Calculated properties

Si2GeO6 (space group C2), +0.75% uniaxial strain along [100] by DFT (PBE) (remark: doubtful) => minimum first-shell coordination distance d_min of Ge 1.753 angstrom, distance from Ge to its farthest first-shell neighbor 1.754 angstrom